Task: estimate the r²SCAN result for a (100)-oriented intermetallic FeRhPd surface (#129) (4.0 Å thin film) (remark: doubtful).
Answer: work function 4.28 eV

Task: estimate the r2SCAN+D3(BJ) result for a (100)-oriented intermetallic YCuBi2 surface (#129) (6.7 Å thin film).
Answer: work function 4.16 eV

Q: What does GGA-PBEsol give for the (110) surface of AgAuSn (F-43m) (6.8 Å film)?
A: The work function is 4.52 eV.

Task: estimate the r²SCAN result for a (110)-oriented intermetallic Zr2Pt2AlBi surface (#122) (6.7 Å thin film).
Answer: work function 3.99 eV

Q: What does HSE give for a (110)-oriented intermetallic NbRhCuIn surface (#216) (6.7 Å thin film)?
A: The work function is 4.42 eV.

Task: estimate the GGA-PBEsol result for a (110) slab of titanium manganese rhodium germanide TiMnRhGe (approximately 13 Å thick, with Pb on the outermost Ge sites).
Answer: work function 4.11 eV

Task: estimate the HSE12s result for a (100)-oriented intermetallic TaMo surface (#129) (9.6 Å thin film).
Answer: work function 3.76 eV

Q: What does r²SCAN give for a (10-11)-oriented intermetallic HfCu2 surface (#191) (15.6 Å thin film)?
A: The work function is 4.23 eV.

Task: estimate the BEEF-vdW result for a (10-10)-oriented intermetallic Y3NiIn2Ga3 surface (#189) (18.4 Å thin film).
Answer: work function 3.71 eV

Task: estimate the GGA-PBEsol result for a (100)-oriented intermetallic SrPdZnGa2 surface (#119) (6.6 Å thin film).
Answer: work function 3.54 eV

Q: What does rev-vdW-DF2 give for the (10-10) surface of ZrIrP (P-62m) (11.0 Å film)?
A: The work function is 3.50 eV.

Experimentally, Te (P3121) has a work function of 4.72 eV.
Q: What does GGA-PBEsol give for the (111) face of Te (tellurium) (#221) (10.9 Å thin film) (remark: doubtful)?
A: The work function is 5.30 eV.

Task: estimate the HSE result for a (100)-oriented intermetallic Ag2Zn2Sn surface (#127) (11.7 Å thin film).
Answer: work function 4.33 eV

Task: estimate the r²SCAN result for a (001) slab of intermetallic SrPd4Bi2 (~11 Å thick, indexed on the ordered crystal's axes, outermost Bi replaced by Sb).
Answer: work function 3.91 eV

Task: estimate the HSE result for a (100)-oriented intermetallic Ta4Rh5 surface (#139) (8.4 Å thin film).
Answer: work function 4.13 eV

Task: estimate the TASK result for Br substituting for Se in a sheet of Ge2SeTe (under +0.75% of biaxial strain in its plane, 25% Br) (remark: doubtful).
Answer: work function 3.03 eV